CuSiNS [Pca21] | GGA-PBE | volume: 14.5 Å³ per atom